| Crystal | Case | Method | Remark | Result |
|---|---|---|---|---|
| a free-standing (-111) film of 3 cation layers cut from monoclinic (P21/c) HfO2 | with 4 × (O replaced by 2 F) on each face per 44 Å² cell | r²SCAN+rVV10 | not checked against measurements | surface stress σs parallel to the 6.69 Å side of the cell (+ tensile, − compressive) -0.03 N/m; diagonal component of the surface stress tensor perpendicular to the 6.69 Å lattice vector (tension taken as positive) -0.99 N/m; magnitude of the surface shear stress along the 6.69 Å cell edge 0.78 N/m |
| direct CN dissociation (CN* → C* + N*) on N-covered Rh(111) with 6.0 N adatoms per nm² before reaction | slab area 1.01 × 10⁻¹⁴ cm² per cell | RPBE//rev-vdW-DF2 | the layer rearranges into a lower form than its reference; the layer has a lower arrangement that the search missed | reverse activation barrier from the separately adsorbed products 1.56 eV |
| single iridium adatom on a bare InP(110) surface | - | rev-vdW-DF2 | the same calculation in r2SCAN+rVV10 missed its lab check on barriers; the adatom is metastable, as it's lower once it enters or rearranges the surface; it may sink or react before it hops; it lies within the top layers, so is no ordinary adatom | minimum activation energy for surface diffusion by hopping 1.677 eV; adatom migration barrier for hopping in the second most favorable direction 1.815 eV |
| the gas-phase reaction GaBr3(OH2) → GaBr3 + H2O | - | a collision-limit estimate on PBE0-D3(BJ) | not checked against measurements | upper limit of log10 k∞ (k∞ in s⁻¹) at 200 °C 8.9; upper limit of log10 k∞ (k∞ in s⁻¹) at 300 °C 10.2; upper limit of log10 k∞ (k∞ in s⁻¹) at 400 °C 11.1 |